Calculated properties

We ran r2SCAN meta-GGA on tetragonal AgCu (space group P4/mmm) (-3% uniaxial strain along [001]) and found that its D(E) averaged from about 0.2 eV below to about 0.2 eV above EF is 0.282 states/eV per atom and its mean Fermi velocity ⟨vF⟩ is 10.71 10⁵ m/s.

When antiperovskite Cr3GaN (space group Pm-3m) is calculated with DFT (PBEsol), the D(E) averaged from about 0.2 eV below to about 0.2 eV above EF is 1.000 states/eV per atom, the GH is 126.9 GPa, the Hill-averaged Young's modulus is 327.8 GPa, the C11 is 523.1 GPa, the C12 is 131.2 GPa and the C44 is 94.24 GPa.

When orthorhombic CuFeCl4 (space group Cmmm) is calculated with DFT (PBEsol), the D(E) averaged from about 0.2 eV below to about 0.2 eV above EF is 0.670 states/eV per atom and the spin polarization ratio near the Fermi energy is -7.41 %.

When Pt2Si3 (space group P63/mmc) (-1.5% biaxial strain in the (0001) plane) is calculated with LAK, the D(E) averaged from about 0.2 eV below to about 0.2 eV above EF is 0.250 states/eV per atom.

We ran DFT (PBE) on orthorhombic TiNb3Ru4 (space group Cmmm) (+2% uniaxial strain along [100], other dimensions held) and found that its D(E) averaged from about 0.2 eV below to about 0.2 eV above EF is 1.054 states/eV per atom, its strain energy per atom is 6.092 meV/atom and its σ_uniaxial (tensile > 0) is 6.360 GPa.

When WC-type NbN is calculated with optB88-vdW, the D(E) averaged from about 0.2 eV below to about 0.2 eV above EF is 0.117 states/eV per atom.

When HgSiSb2 (space group R3m) (at 3 GPa) is calculated with DFT (PBE), the D(E) averaged from about 0.2 eV below to about 0.2 eV above EF is 0.363 states/eV per atom.

When trigonal CuGeAl2Te5 (space group P3m1) is calculated with rev-vdW-DF2 (remark: doubtful), the D(E) averaged from about 0.2 eV below to about 0.2 eV above EF is 0.428 states/eV per atom.

When orthorhombic SrCaMn2O5 (space group Pmmm) is calculated with WC, the D(E) averaged from about 0.2 eV below to about 0.2 eV above EF is 0.131 states/eV per atom, the spin polarization ratio near the Fermi energy is 28.04 % and the largest on-site spin moment is 2.938 μB.

When hexagonal AgBa3N (space group P6_3/mmc) is calculated with WC (remark: doubtful), the D(E) averaged from about 0.2 eV below to about 0.2 eV above EF is 0.787 states/eV per atom.

When L21 ScCu2In is calculated with DFT-LDA, the D(E) averaged from about 0.2 eV below to about 0.2 eV above EF is 0.347 states/eV per atom and the mean Fermi velocity ⟨vF⟩ is 6.297 10⁵ m/s.

We ran DFT (PBEsol) on LiNbO3-type InFeO3 (-1% biaxial strain in the (11-20) plane) (remark: not the ground state) and found that its D(E) averaged from about 0.2 eV below to about 0.2 eV above EF is 0.710 states/eV per atom, its spin polarization ratio near the Fermi energy is -65.47 % and its largest on-site spin moment is 2.640 μB.

We ran DFT (PBEsol) on monoclinic PdNiTe2Se2 (space group P2/m) and found that its D(E) averaged from about 0.2 eV below to about 0.2 eV above EF is 0.487 states/eV per atom.

We ran DFT (PBE) on tetragonal InBAs2 (space group P-4m2) (+1.5% biaxial strain in the (001) plane) and found that its D(E) averaged from about 0.2 eV below to about 0.2 eV above EF is 0.048 states/eV per atom, its strain energy per atom is 3.480 meV/atom and its average in-plane stress (tensile positive) is 1.774 GPa.

We ran DFT (PBEsol) on hexagonal Ba2Hf2As3Br3 (space group P-6m2) (on the lattice of Ba2Hf2P3Br3) and found that its D(E) averaged from about 0.2 eV below to about 0.2 eV above EF is 0.326 states/eV per atom.

When trigonal Nb2SeTe3 (space group P3m1) is calculated with optB88-vdW, the D(E) averaged from about 0.2 eV below to about 0.2 eV above EF is 1.085 states/eV per atom.

When monoclinic HfWMo2N4 (space group C2/m) (+1% biaxial strain in the (001) plane) is calculated with AM05, the D(E) averaged from about 0.2 eV below to about 0.2 eV above EF is 0.356 states/eV per atom.

We ran rev-vdW-DF2 on ScBN2 (space group P-6m2) (on the lattice of AlBN2) and found that its D(E) averaged from about 0.2 eV below to about 0.2 eV above EF is 0.289 states/eV per atom and its mean Fermi velocity ⟨vF⟩ is 2.942 10⁵ m/s.

When trigonal ReSSe (space group P-3m1) is calculated with rSCAN, the D(E) averaged from about 0.2 eV below to about 0.2 eV above EF is 0.632 states/eV per atom.

When TiW2N3 (space group I4/mmm) is calculated with DFT (PBEsol), the D(E) averaged from about 0.2 eV below to about 0.2 eV above EF is 0.501 states/eV per atom.

We ran rVV10 on hexagonal SnMgSe2 (space group P-6m2) (remark: doubtful) and found that its D(E) averaged from about 0.2 eV below to about 0.2 eV above EF is 0.229 states/eV per atom.

When Hf2TiN3 (space group P-3m1) (-4.5% biaxial strain in the (0001) plane) is calculated with r2SCAN meta-GGA, the D(E) averaged from about 0.2 eV below to about 0.2 eV above EF is 0.308 states/eV per atom.

When tetragonal SnSi2CGe2 (space group I-4m2) (+1.6% biaxial strain in the (001) plane) is calculated with DFT (PBEsol) (remark: doubtful), the D(E) averaged from about 0.2 eV below to about 0.2 eV above EF is 0.290 states/eV per atom and the strain energy per atom is 2.170 meV/atom.

When an ultrathin sheet of TiSeTe (on the lattice of MoSeTe) is calculated with r2SCAN meta-GGA, the D(E) averaged from about 0.2 eV below to about 0.2 eV above EF is 0.647 states/eV per atom.

We ran revPBE on half-Heusler MgCuBi (space group F-43m) (+0.75% biaxial strain in the (110) plane) and found that its D(E) averaged from about 0.2 eV below to about 0.2 eV above EF is 0.195 states/eV per atom and its mean Fermi velocity ⟨vF⟩ is 7.607 10⁵ m/s.

When B2 CoAl (space group Pm-3m) is calculated with AM05, the D(E) averaged from about 0.2 eV below to about 0.2 eV above EF is 0.451 states/eV per atom and the mean Fermi velocity ⟨vF⟩ is 3.107 10⁵ m/s.

We ran optB88-vdW on Ta2V2CN3 (space group P3m1) and found that its D(E) averaged from about 0.2 eV below to about 0.2 eV above EF is 0.412 states/eV per atom.

When tetragonal AgGaV2O6 (space group P4/mmm) is calculated with DFT (PBE), the D(E) averaged from about 0.2 eV below to about 0.2 eV above EF is 0.304 states/eV per atom.

We ran DFT-LDA on PtAuRuAl (space group Pmmm) (at 9 GPa) and found that its D(E) averaged from about 0.2 eV below to about 0.2 eV above EF is 0.831 states/eV per atom and its mean Fermi velocity ⟨vF⟩ is 3.918 10⁵ m/s.

We ran DFT (PBE) on cubic Sn4Ge3C (space group P-43m) (+2.4% uniaxial strain along [111]) (remark: doubtful) and found that its D(E) averaged from about 0.2 eV below to about 0.2 eV above EF is 0.143 states/eV per atom.

When orthorhombic ThAl (space group Cmcm) (+3.6% uniaxial strain along [100]) is calculated with AM05, the D(E) averaged from about 0.2 eV below to about 0.2 eV above EF is 0.992 states/eV per atom, the mean Fermi velocity ⟨vF⟩ is 3.579 10⁵ m/s, the strain energy per atom is 5.822 meV/atom and the σ_uniaxial (tensile > 0) is 2.268 GPa.

We ran DFT-LDA on ZrMo2HfSi4 (space group Pmm2) (at 4 GPa) and found that its D(E) averaged from about 0.2 eV below to about 0.2 eV above EF is 0.418 states/eV per atom.